## ordered Mg0.75Hg0.25S0.25Se0.75 (Pm)
r2SCAN meta-GGA results
remark: doubtful: it includes the strain energy of another functional's geometry
formation energy per atom: -1.20 eV atom⁻¹

## Pd2SeS (P42)
vdW-DF-cx results
remark: doubtful: it includes the strain energy of another functional's geometry
formation energy per atom: -0.33 eV atom⁻¹

## wurtzite-stannite copper cadmium germanium selenide
SOGGA results
remark: doubtful: it includes the strain energy of another functional's geometry
formation energy per atom: -0.27 eV atom⁻¹

## Ga4In2P3Sb3 (P3m1)
r2SCAN meta-GGA results
formation energy per atom: -0.25 eV atom⁻¹

## Al6CuLa2Si4 (R-3m)
HSE06 hybrid DFT results
remark: doubtful: it includes the strain energy of another functional's geometry
formation energy per atom: -0.40 eV atom⁻¹

## Rh2Ru (I4/mmm)
PET-OMAD-S (machine-learned potential) results
formation energy per atom: 0.02 eV atom⁻¹

## Cu4Pt5Pd (P2/m)
MS1 results
remark: doubtful: it includes the strain energy of another functional's geometry
formation energy per atom: -0.08 eV atom⁻¹

## Mo3ZrHf2N6 (P-62m)
PET-OMat-S (machine-learned potential) results
formation energy per atom: -0.96 eV atom⁻¹

## Au6GeBi2 (P-3m1)
DFT (PBEsol) results
formation energy per atom: 0.02 eV atom⁻¹

## ZnInScSe3 (Cmcm)
optPBE-vdW results
remark: doubtful: it includes the strain energy of another functional's geometry
formation energy per atom: -1.03 eV atom⁻¹

## GaS (Pnnm)
AM05 results
remark: doubtful: it includes the strain energy of another functional's geometry
formation energy per atom: -0.56 eV atom⁻¹
observed: GaS (P63/mmc): formation enthalpy = -209.2 kJ/mol (298.15 K)

## Pt2Ta (Immm)
r2SCAN meta-GGA results
formation energy per atom: -0.80 eV atom⁻¹

## NaSbSeS (P2/m)
HSE06 hybrid DFT results
formation energy per atom: -0.65 eV atom⁻¹

## GaAlSTeSe (P1)
DFT (PBEsol) results
formation energy per atom: -0.60 eV atom⁻¹

## Ta2MoWSi2C6 (Cm)
r2SCAN+D3(BJ)-ATM results
formation energy per atom: 0.13 eV atom⁻¹

## FeCr4Nb5 (P4/mmm)
PET-OMat-S (machine-learned potential) results
formation energy per atom: 0.04 eV atom⁻¹